Calculations on GaP (space group F-43m) doped with 7.7×10²⁰ cm⁻³ Si occupying 3.12% of the P sublattice (periodic dopants in charge state q = 0, undoped lattice parameters from r2SCAN, w/o SOC) with TASK on r2SCAN geometries (remark: not checked against measurements) yield a shift on doping of the lowest level into which the valence band edge splits of -0.693 eV, a spectral weight of the lowest level into which the valence band edge splits of 9 %, a shift on doping of the second-lowest level into which the valence band edge splits of 0.180 eV and a spectral weight of the second-lowest level into which the valence band edge splits of 90 %.
Calculations on P/W2N(001) (single adatom, clean surface, tetragonal β-Mo2N structure type) with RPBE (remark: not checked against measurements; the surface is metastable, as it has a lower form) yield an adsorption energy from the free atom (negative if bound) of -5.366 eV.
Calculations on the elementary step CHCHCCHCHCHCCH* + * → CHCHCCHCHCHCC* + H* on Rh(100) with rev-vdW-DF2 yield a C-H distance in the transition state (breaking bond) of 1.58 Å, a magnitude of the transition state's imaginary frequency (rigid slab) of 797 cm-1, a net Bader charge on the adsorbate in the transition state of -0.85 e and a zero-point correction to the forward barrier of -0.13 eV.
With HSE, we obtain for Re at the Mo position (Re_Mo) in 2H-MoS2 in P63/mmc, no. 194 (total magnetic moment 0 μB for q = +1 and 1 μB for q = 0) (remark: such energies were too low in their lab check) a vertical emission energy if radiative (electron capture at charge +1) of 0.23 eV, a vertical photoionization energy (electron release from charge 0) of 0.64 eV, a vertical emission energy if radiative (hole capture at charge 0) of 0.70 eV and a vertical photoionization energy (hole release from charge +1) of 1.11 eV.
Calculations on the elementary step *N2H4 → 2 *NH2 on Ru(10-15) in the presence of 5.9 preadsorbed C2H5 species per nm² (surface cell area 1.35 nm²) with optB88-vdW//rev-vdW-DF2 (remark: the same calculation in rev-vdW-DF2 missed its lab check on clean surfaces' barriers; the layer has a lower arrangement that the search missed; the layer rearranges into a higher form than its reference, and a lower one may exist; the search may have missed a lower arrangement of the layer; any barrier to entering the layer is left out) yield an energy of the transition state relative to the gas-phase reactant of -0.49 eV.
Calculations on an ordered monolayer of the carboxylic acid C12H22O2 (R-COOH → RCOO* + ½ H2, R = undec-10-enyl) on adsorbate-free TiN(100) (coverage 3.74 molecules nm⁻², 1 per surface cell) with rev-vdW-DF2 (remark: this kind of calculation missed its lab check; such changes were mostly too negative) yield a change in work function on coating of 0.43 eV.
Calculations on a lone Ag adatom on stepped Ti(0001) at the B step (triangular microfacet) with transition-state theory on RPBE with PBEsol's prefactor (remark: the same calculation in r2SCAN+rVV10 missed its lab check on barriers; only a scale, as the barrier is under 3 kT) yield a rate per path of hopping along the step's foot (400 °C) of 7.8e+10 s⁻¹.
With DD-PBE0 on HSE06 geometries, we obtain for the La–W complex (La_Hf–W_Hf) in ZrHfO4 in Pc, no. 7 (polar orthorhombic phase, Hf and Zr in alternate (001) planes, charge -2, spin 3/2, about C1 symmetry, nucleus: O with 1 W at 2.08 Å, 2 Zr at 2.10 to 2.14 Å and 1 La at 2.29 Å, 2.08 Å from the atom with the most spin) an isotropic ¹⁷O hyperfine coupling a of 1.06 MHz, an axial ¹⁷O hyperfine coupling b (A∥ = a + 2b) of 1.54 MHz, a quadrupole coupling eQVzz/h of ¹⁷O of 2.41 MHz and a net spin on the atom (in its Voronoi cell) of 0.089 electrons.
Calculations on the reaction Li* + F* + Hacnac(g) → Li(acnac)* + HF(g) (acnac = 4-iminopent-2-en-2-olate) at a top Li atom (originally bonded to 5 F) on (100) surface of LiF (1.18 nm² surface cell) with HSE06-D3(BJ)//r2SCAN+rVV10 (remark: not checked against measurements) yield a reaction energy of the ligand's uptake of 1.20 eV.
With DD-PBE0 on HSE06 geometries, we obtain for Pd on a lattice site (Pd_C) in diamond (C) (charge -2, spin 1, about C3v symmetry, nucleus: C with 4 C at 1.47 to 1.56 Å, 2.66 Å from the atom with the most spin, mean of 3 alike) an isotropic ¹³C hyperfine coupling a of -5.49 MHz, an axial ¹³C hyperfine coupling b (A∥ = a + 2b) of 0.47 MHz and a net spin on the atom (in its Voronoi cell) of -0.003 electrons.
Calculations on C on O's site next to interstitial Ga in β-Ga2O3 in C2/m (charge +3, at a 3-fold site of O, C1 symmetry, atom: the defect's C, with 1 O and 3 Ga as neighbours) with r²SCAN yield a single-atom (Einstein) wavenumber (stiffest axis, with all other atoms held) of 841 cm-1, a single-atom (Einstein) wavenumber (middle axis, with all other atoms held) of 708 cm-1 and a single-atom (Einstein) wavenumber (softest axis, with all other atoms held) of 650 cm-1.
Calculations on Au at the Sc position (Au_Sc) in monoclinic Al7ScN8 in Cm, no. 8 (alloy with ordered site occupancies) with r²SCAN (remark: the spin is unsure) yield a unpaired electrons (charge +2) of 2, a unpaired electrons (charge +1) of 3, a unpaired electrons (charge 0) of 2, a unpaired electrons (charge -1) of 1, a unpaired electrons (charge -2) of 0.0 and a local moment on the Au atom (charge +2, in its PAW sphere) of 0.46 μB.
With r2SCAN molecular dynamics, we obtain for the recoil ejection of Sr from the surface of bare tetragonal SrTiO3(001), SrO-ended (11.77 eV primary knock-on atom Sr, 0.19 Å deeper than the outermost atom, 8 Sr–O bonds to the slab, directed along the normal toward vacuum, 1.21 nm² cell, 0 K, one simulation) a rise of the Sr (at 102.47 fs) of 3.53 Å, a rise of the Sr (at 132.47 fs) of 4.02 Å and a rise of the Sr (at 171.47 fs) of 4.53 Å.
With HSE, we obtain for the vacancy–H complex (V_Si–H_i) in beta-Si3N4 (spin-polarized, total moment 0 μB at charge state -1 and 1 μB at charge state -2, not the lowest-energy structure but a metastable one at charge state -1) (remark: a lower electronic state was found; one charge is never the lowest (negative U); such values missed their lab check) an emission width at 0 K (electron capture at charge -1) of 0.47 eV.
Calculations on a Ta atom (in C8H20N2OTa; bonded to 2 N and O, and to O of the surface) of the adsorbed product of the step O-Ta(NtBu)(NEt2)2* + H2O → O-Ta(NtBu)(NEt2)(OH)* + HNEt2 (earlier: Ta(NtBu)(NEt2)3 binds at O-H and loses NEt2 as HNEt2) on amorphous Ta2O5 with 4.7 OH per nm² (coverage 0.79 per nm²) with PBEsol ΔSCF on r2SCAN+rVV10 geometries (remark: not checked against measurements; one small patch, and a learned potential made the glass; the surface is metastable, as it has a lower form; the product may have lower forms; less sure for a transition metal in a compound) yield a core-level Ta 4f7/2 binding-energy shift (relative to Ta bonded to 4 N in gaseous Ta(NtBu)(NEt2)3) of 0.64 eV.
Calculations on interstitial N next to interstitial O in diamond cubic Si in Fd-3m (net spin 0 μB at charge +1 and 1 μB at charge 0) with HISS (remark: one charge is never the lowest (negative U); one vibration describes it poorly; from an extrapolated curve; such barriers missed their lab check, and real ones can be far lower) yield a classical capture barrier from the configuration-coordinate curves (electron capture at charge +1) of 0.21 eV and a Marcus capture barrier (electron capture at charge +1) of 0.12 eV.
With HSE, we obtain for interstitial fluorine near the interface between amorphous HfO2 and the underlying amorphous InGaZn4O7 (1.9 Å from interface 1 in a-HfO2, bonded to 3 Hf for q = +1 and to 4 Hf for q = -1) (remark: one site in one model; shallow levels aren't counted; includes a wider rearrangement of the stack; the defect moves or rebonds away from this site) a stable charge with the Fermi level at the VBM of amorphous InGaZn4O7 of 1 e and a stable charge with the Fermi level at the CBM of amorphous InGaZn4O7 of -1 e.
With CCSD(T)//ωB97X-D3(BJ), we obtain for the gas-phase DEA pathway of Zr(GeH3)Cl3 with ZrCl3⁻ as the ionic fragment and GeH3 as the neutral fragment (remark: not checked against measurements; a ground state's spin is unsure) a thermochemical threshold energy at 0 K of 0.91 eV.
With DD-r2SCAN, we obtain for vanadium (V, which isn't a vacancy) on Hf's site in HfSiO4 in I41/amd (in its lowest form at each charge) (remark: not checked against measurements) a relaxation volume (charge 0) of -7.8 Å³.
With HSE06 on r2SCAN geometries, we obtain for Zn2SnO4 (P4122) with Ta on 6.25% of the Zn sites (1.5×10²¹ cm⁻³) (periodic array of neutral dopants, site beside 6 O, at the undoped r2SCAN lattice, site symmetry 1, no spin-orbit coupling) (remark: not checked against measurements) a band velocity relative to the undoped band's (corrected for the array's band folding, conduction band, at the level that one electron per dopant would reach) of 0.93, a spectral weight kept by the unfolded band (conduction band, at the level that one electron per dopant would reach) of 79 %, a share of the band on Ta (conduction band, at the level that one electron per dopant would reach) of 2.7 % and a share of the band on the replaced atom before doping (conduction band, at the level that one electron per dopant would reach) of 1.1 %.
Calculations on a Ga atom (bonded to 4 O; 3.70 Å from the defect) at an O vacancy (charge +2; the missing O was bonded to 1 In and 2 Ga; nearest metals Ga at 2.1 Å, In at 2.3 Å, Ga at 3.1 Å, Ga at 3.5 Å and In at 3.6 Å) in a-In-Ga-O (cation ratio In:Ga = 1:5) with r²SCAN (remark: not checked against measurements; a learned potential made the glass; without the cell's charged background, about 0.2 eV higher per unit of positive charge; with the core hole its sign may differ) yield an initial-state Ga 1s binding-energy shift (relative to its element's mean in the defect-free film) of -0.15 eV and an initial-state Ga 1s binding-energy shift (relative to the same atom without the defect) of 0.10 eV.
Calculations on the reaction Ta(NH3)Cp(CO)2* → TaCp(CO)2* + NH3* on N-terminated ε-TaN(10-11) with optB88-vdW//rev-vdW-DF2 (remark: the same calculation in rev-vdW-DF2 missed its lab check; a bond is so stretched that an adsorbate may be little more than its pieces; a pose with a barely broken bond is lower; further bonds break past the saddle) yield an activation barrier from the adsorbed reactant of 0.52 eV.
With r2SCAN-D4/SMD//B3LYP-D4 with no outer waters, we obtain for the complex formation step NH2OH + [Rh(H2O)6]³⁺ ⇌ [Rh(NH2OH)(H2O)5]³⁺ + H2O in aqueous medium (ligand, in any protonation state: hydroxylamine) (remark: the same calculation in ωB97M-V/SMD missed its lab check; the method's mean absolute error on like measurements is 10.1 log units) a log10 of the binding constant at 25 °C of 13.2.
With HISS + transition-state theory with r2SCAN prefactors, we obtain for an O vacancy holding one H in amorphous In-Ta oxide (In:Ta = 5:1) (mean across sites) (remark: a learned potential made the glass; not checked against measurements; in r2SCAN it would probably ionise first at some sites) a log10 of the lowest-barrier hop's rate per second (charge +1, H moves among the metals, at 100 °C) of -3.8, a log10 of the lowest-barrier hop's rate per second (charge +1, H moves among the metals, at 250 °C) of 1.1 and a log10 of the lowest-barrier hop's rate per second (charge +1, H moves among the metals, at 400 °C) of 3.8.